- a regular Si-Si bond with added H and OH near the interface of SiO2 on Si0.75Ge0.25(001) strained to Si, 1.6 Å into the Si0.75Ge0.25 from interface 1: DFT-r2SCAN (remark: one site in one model; shallow levels aren't counted; a lower structure may be missing; its depth differs with its charge) charge state stable throughout the band gap of Si₀.₇₅Ge₀.₂₅ 0.00 e